{"compound": "rhombohedral PbNb2O6", "space_group": "R3, #146", "method": "r2SCAN", "electron density of states mass [m_e]": 15, "effective density of conduction states at 300 K [per cm³]": 1.5e+21, "distance to the next conduction band [eV]": 0.28, "hole mass [m_e]": 2.3, "hole density of states mass [m_e]": 9.5, "effective density of valence states at 300 K [per cm³]": 7.3e+20}
{"compound": "BaMg2O3", "space_group": "Immm", "method": "r2SCAN", "electron density of states mass [m_e]": 0.60, "effective density of conduction states at 300 K [per cm³]": 1.2e+19, "distance to the next conduction band [eV]": 2.13, "hole mass [m_e]": 1.2, "hole density of states mass [m_e]": 1.3, "effective density of valence states at 300 K [per cm³]": 3.7e+19}
{"compound": "orthorhombic HfMnB4", "space_group": "Cmmm, #65", "method": "r2SCAN", "volume [Å³ per atom]": 8.8}
{"compound": "delafossite AuAlO2", "space_group": "R-3m, #166", "method": "r2SCAN", "quadrupole coupling size (O) [MHz]": 3.42, "highest NQR line (O) [MHz]": 1.02}
{"compound": "hexagonal SbTeCl", "space_group": "P6_3mc, #186", "method": "r2SCAN+rVV10", "distance to the next valence band [eV]": 0.82}
{"compound": "monoclinic MgNb2Co3Bi3", "space_group": "Cc, #9", "method": "r2SCAN", "elastic constant (C44) [GPa]": 74.9, "elastic constant (C55) [GPa]": 75.1, "elastic constant (C66) [GPa]": 66.7, "elastic constant (C15) [GPa]": -13.2, "elastic constant (C25) [GPa]": 13.2, "elastic constant (C35) [GPa]": -1.2}
{"compound": "tetragonal NaCuIn2Se4", "space_group": "I-4, #82", "method": "HSE06", "computed least direct gap [eV]": 1.35, "computed band gap with spin-orbit coupling [eV]": 1.33}
{"compound": "trigonal BiMgIO6", "space_group": "P312, #149", "method": "r2SCAN", "distance to the next valence band [eV]": 0.94}